HSE12s run on Rh2PdSb in I4/mmm, neutral Sb vacancy, 32-atom cell finished: D(E) averaged from about 0.4 eV below to about 0.4 eV above E_F = 0.758 states/eV per atom
LDA run on SnZnSc in No. 62, neutral v_Sn center, periodic cell with 24 atoms finished: D(E) averaged from about 0.4 eV below to about 0.4 eV above E_F = 0.578 states/eV per atom
LDA run on CaCuBN in P4/nmm finished: D(E) averaged from about 0.4 eV below to about 0.4 eV above E_F = 0.264 states/eV per atom
r2SCAN+SOC run on Al2Ba6Sb4SO17 in No. 12 finished: D(E) averaged from about 0.4 eV below to about 0.4 eV above E_F = 0.065 states/eV per atom